Calculated properties

C16H16ClNO2S (P-1) by r2SCAN+rVV10 => density of states effective mass for electrons 6.4 mₑ, effective DOS N_c (T = 300 K) 4.1e+20 cm^-3, spacing of the two lowest CBs 0.08 eV, hole mass 26 mₑ, m_h* (DOS) 14 mₑ, effective density of states in the valence band at room temperature 1.2e+21 cm^-3
monoclinic AuInS2 (P21, monoclinic) by r2SCAN+rVV10 => density of states effective mass for electrons 0.91 mₑ, effective DOS N_c (T = 300 K) 2.2e+19 cm^-3, spacing of the two lowest CBs 1.17 eV, hole mass 0.72 mₑ, m_h* (DOS) 2.0 mₑ, effective density of states in the valence band at room temperature 7.2e+19 cm^-3
monoclinic RbCeSi2O6 (C2/c, monoclinic) by r2SCAN+U => density of states effective mass for electrons 24 mₑ, effective DOS N_c (T = 300 K) 2.9e+21 cm^-3, E(next same-spin CB) − E(lowest CB) 0.00 eV, ΔE from CBM to opposite-spin CBM 0.72 eV, m_h* (DOS) 26 mₑ, effective density of states in the valence band at room temperature 3.4e+21 cm^-3
Sr7TiN6 (Pbcn) by r2SCAN => density of states effective mass for electrons 0.60 mₑ, effective DOS N_c (T = 300 K) 1.2e+19 cm^-3, spacing of the two lowest CBs 0.28 eV, hole mass 9.8 mₑ, m_h* (DOS) 13 mₑ, effective density of states in the valence band at room temperature 1.1e+21 cm^-3